Computed values

When Ag3Mn4ZrO12 (space group Im-3) is calculated with r2SCAN+U, the electrons per atom (filled shells, Ag 4d) is 9.5, the band centre from the Fermi level (filled shells, Ag 4d) is -3.62 eV, the electrons per atom (filled shells, Mn 3d) is 4.8, the band centre from the Fermi level (filled shells, Mn 3d) is -4.70 eV, the electrons per atom (filled shells, Zr 4d) is 1.7 and the band centre from the Fermi level (filled shells, Zr 4d) is -4.06 eV.
When HfMoTi₂ (space group Immm, No. 71) is calculated with r²SCAN, the electrons per atom (filled shells, Hf 5d) is 3.0, the band centre from the Fermi level (filled shells, Hf 5d) is -1.62 eV, the electrons per atom (filled shells, Ti 3d) is 2.8, the band centre from the Fermi level (filled shells, Ti 3d) is -1.24 eV, the electrons per atom (filled shells, Mo 4d) is 5.6 and the band centre from the Fermi level (filled shells, Mo 4d) is -1.62 eV.
When FeMnRuV (space group F4̄3m, No. 216) is calculated with r²SCAN, the electrons per atom (filled shells, V 3d) is 3.9, the band centre from the Fermi level (filled shells, V 3d) is -2.21 eV, the electrons per atom (filled shells, Mn 3d) is 5.6, the band centre from the Fermi level (filled shells, Mn 3d) is -2.73 eV, the electrons per atom (filled shells, Fe 3d) is 6.8 and the band centre from the Fermi level (filled shells, Fe 3d) is -2.28 eV.
We ran r2SCAN+rVV10 on C₁₀H₁₈N₂O₈Zn (space group P2₁/c, No. 14) and found that its electrons per atom (filled shells, C 2p) is 2.6, its band centre from the valence band top (filled shells, C 2p) is -6.12 eV, its electrons per atom (filled shells, O 2p) is 4.8 and its band centre from the valence band top (filled shells, O 2p) is -4.57 eV.
When AgYZr (space group Cmcm, No. 63) is calculated with r²SCAN, the electrons per atom (filled shells, Y 4d) is 2.1, the band centre from the Fermi level (filled shells, Y 4d) is -1.66 eV, the electrons per atom (filled shells, Zr 4d) is 3.1, the band centre from the Fermi level (filled shells, Zr 4d) is -1.26 eV, the electrons per atom (filled shells, Ag 4d) is 9.7 and the band centre from the Fermi level (filled shells, Ag 4d) is -5.31 eV.
When BiF₆Zn (space group P3̄1c, No. 163) is calculated with r²SCAN, the electrons per atom (filled shells, Bi 6s) is 1.5, the band centre from the Fermi level (filled shells, Bi 6s) is -8.09 eV, the electrons per atom (filled shells, Bi 6p) is 0.9, the band centre from the Fermi level (filled shells, Bi 6p) is -5.14 eV, the electrons per atom (filled shells, Zn 3d) is 9.9 and the band centre from the Fermi level (filled shells, Zn 3d) is -4.27 eV.
We ran r2SCAN+rVV10 on AuMgNaTe₂ (space group P2/c, No. 13) and found that its electrons per atom (filled shells, Au 5d) is 9.8, its band centre from the valence band top (filled shells, Au 5d) is -3.81 eV, its electrons per atom (filled shells, Te 5s) is 1.9, its band centre from the valence band top (filled shells, Te 5s) is -10.86 eV, its electrons per atom (filled shells, Te 5p) is 5.0 and its band centre from the valence band top (filled shells, Te 5p) is -2.12 eV.
When CuGa₄Ni₅ (space group P4/mmm, No. 123) is calculated with r²SCAN, the electrons per atom (filled shells, Ga 4p) is 2.4 and the band centre from the Fermi level (filled shells, Ga 4p) is -4.75 eV.
We ran r²SCAN on YIr2Ga2 (space group P4/nmm) and found that its electrons per atom (filled shells, Y 4d) is 1.8, its band centre from the Fermi level (filled shells, Y 4d) is -2.93 eV, its electrons per atom (filled shells, Ir 5d) is 8.1, its band centre from the Fermi level (filled shells, Ir 5d) is -2.71 eV, its electrons per atom (filled shells, Ga 4s) is 1.1 and its band centre from the Fermi level (filled shells, Ga 4s) is -7.31 eV.
We ran r2SCAN+U on Mn2HfGe4O12 (space group P4/nbm) and found that its electrons per atom (filled shells, Mn 3d) is 5.2, its band centre from the valence band top (filled shells, Mn 3d) is -2.47 eV, its electrons per atom (filled shells, Hf 5d) is 1.6, its band centre from the valence band top (filled shells, Hf 5d) is -5.08 eV, its electrons per atom (filled shells, Ge 4s) is 0.5 and its band centre from the valence band top (filled shells, Ge 4s) is -8.98 eV.
When AuInS₃Sn (space group Cmcm, No. 63) is calculated with r²SCAN, the electrons per atom (filled shells, Au 5d) is 9.5, the band centre from the valence band top (filled shells, Au 5d) is -4.08 eV, the electrons per atom (filled shells, In 5s) is 0.9, the band centre from the valence band top (filled shells, In 5s) is -6.76 eV, the electrons per atom (filled shells, In 5p) is 1.6 and the electrons per atom (filled shells, Sn 5s) is 1.8.
We ran r²SCAN on As₄CaCo₃Rh₃ (space group P6̄m2, No. 187) and found that its electrons per atom (filled shells, Co 3d) is 7.9, its band centre from the Fermi level (filled shells, Co 3d) is -2.14 eV, its electrons per atom (filled shells, Rh 4d) is 8.3, its band centre from the Fermi level (filled shells, Rh 4d) is -2.98 eV, its electrons per atom (filled shells, As 4s) is 1.6 and its band centre from the Fermi level (filled shells, As 4s) is -12.38 eV.
When InPdSrZn₂ (space group Imm2, No. 44) is calculated with r²SCAN, the electrons per atom (filled shells, Pd 4d) is 9.6, the band centre from the Fermi level (filled shells, Pd 4d) is -3.05 eV, the electrons per atom (filled shells, Zn 3d) is 10, the band centre from the Fermi level (filled shells, Zn 3d) is -7.39 eV, the electrons per atom (filled shells, In 5s) is 1.6 and the band centre from the Fermi level (filled shells, In 5s) is -5.57 eV.
We ran r²SCAN on Ga₂SnY₂ (space group P4/mbm, No. 127) and found that its electrons per atom (filled shells, Sn 5s) is 1.2, its band centre from the Fermi level (filled shells, Sn 5s) is -7.92 eV, its electrons per atom (filled shells, Sn 5p) is 2.7 and its band centre from the Fermi level (filled shells, Sn 5p) is -3.19 eV.
When UPdSb (space group P63/mmc) is calculated with r²SCAN, the electrons per atom (filled shells, Sb 5s) is 1.4, the band centre from the Fermi level (filled shells, Sb 5s) is -10.09 eV, the electrons per atom (filled shells, Sb 5p) is 3.5 and the band centre from the Fermi level (filled shells, Sb 5p) is -3.22 eV.
We ran r²SCAN on ordered YZnIn₀.₅Al₀.₅ (space group Cm, No. 8) and found that its electrons per atom (filled shells, In 5p) is 2.8, its band centre from the Fermi level (filled shells, In 5p) is -2.34 eV, its electrons per atom (filled shells, Al 3p) is 2.7 and its band centre from the Fermi level (filled shells, Al 3p) is -2.35 eV.
When InO₈Se₂V (space group Pm, No. 6) is calculated with r²SCAN, the electrons per atom (filled shells, In 5s) is 0.5, the band centre from the valence band top (filled shells, In 5s) is -5.61 eV, the electrons per atom (filled shells, In 5p) is 0.8, the band centre from the valence band top (filled shells, In 5p) is -4.05 eV, the electrons per atom (filled shells, V 3d) is 2.9 and the band centre from the valence band top (filled shells, V 3d) is -3.17 eV.
When AgAlScY (space group F4̄3m, No. 216) is calculated with r²SCAN, the electrons per atom (filled shells, Y 4d) is 2.3, the band centre from the Fermi level (filled shells, Y 4d) is -2.07 eV, the electrons per atom (filled shells, Sc 3d) is 1.7, the band centre from the Fermi level (filled shells, Sc 3d) is -1.59 eV, the electrons per atom (filled shells, Ag 4d) is 9.7 and the band centre from the Fermi level (filled shells, Ag 4d) is -5.19 eV.
We ran r2SCAN+rVV10 on C₂₀H₂₆CoF₈N₄O₁₀ (space group P1̄, No. 2) and found that its electrons per atom (filled shells, N 2p) is 2.5, its band centre from the valence band top (filled shells, N 2p) is -6.65 eV, its electrons per atom (filled shells, H 1s) is 0.6, its band centre from the valence band top (filled shells, H 1s) is -6.78 eV, its electrons per atom (filled shells, Co 3d) is 7.2 and its band centre from the valence band top (filled shells, Co 3d) is -1.74 eV.
When Mg₂N₆Nb₃Zr (space group C2/m, No. 12) is calculated with r²SCAN, the electrons per atom (filled shells, Zr 4d) is 2.4, the band centre from the Fermi level (filled shells, Zr 4d) is -4.47 eV, the electrons per atom (filled shells, Nb 4d) is 3.4, the band centre from the Fermi level (filled shells, Nb 4d) is -4.00 eV, the electrons per atom (filled shells, N 2p) is 4.3 and the band centre from the Fermi level (filled shells, N 2p) is -4.76 eV.
When Cu₃La₃Pd (space group Imm2, No. 44) is calculated with r²SCAN, the electrons per atom (filled shells, La 5d) is 2.2, the band centre from the Fermi level (filled shells, La 5d) is -1.88 eV, the electrons per atom (filled shells, La 4f) is 0.1, the band centre from the Fermi level (filled shells, La 4f) is -1.79 eV, the electrons per atom (filled shells, Pd 4d) is 9.3 and the band centre from the Fermi level (filled shells, Pd 4d) is -3.42 eV.
We ran r²SCAN on Co₂Ge₂Pr (space group I4/mmm, No. 139) and found that its electrons per atom (filled shells, Ge 4p) is 3.0 and its band centre from the Fermi level (filled shells, Ge 4p) is -3.27 eV.
We ran r²SCAN on pyrochlore ytterbium ruthenate and found that its electrons per atom (filled shells, Yb 5d) is 1.0, its band centre from the Fermi level (filled shells, Yb 5d) is -4.64 eV, its electrons per atom (filled shells, Yb 4f) is 13.1, its band centre from the Fermi level (filled shells, Yb 4f) is -1.98 eV, its electrons per atom (filled shells, Ru 4d) is 5.8 and its band centre from the Fermi level (filled shells, Ru 4d) is -3.75 eV.
When ZnF3 (space group R-3c) is calculated with r²SCAN, the electrons per atom (filled shells, Zn 3d) is 9.7, the band centre from the Fermi level (filled shells, Zn 3d) is -4.54 eV, the electrons per atom (filled shells, F 2p) is 5.6 and the band centre from the Fermi level (filled shells, F 2p) is -1.94 eV.